First-principles data

With HSE06 hybrid DFT, we obtain for triclinic RbY(SeO3)Cl2 (No. 2) a calculated band gap E_g of 5.94 eV.